Calculated properties

Q: What does HSE06 give for a neutral Hf-on-Nb antisite in TiHf2NbC4 (space group R3m) (32-atom cell, from the pure elements) (remark: doubtful: it includes the strain energy of another functional's geometry)?
A: The E_form is -0.66 eV.